When Tl2Cr2VSe6 (space group C2/m, #12) is calculated with r²SCAN, the heat of formation is -0.75 eV per atom. When C4H12AlF5N10 (space group Fdd2, #43) is calculated with r2SCAN+rVV10, the m_h* along c is 4.5 m₀, the effective mass of holes in the a direction is 8.7 m₀ and the hole effective mass along the b axis is 29 m₀.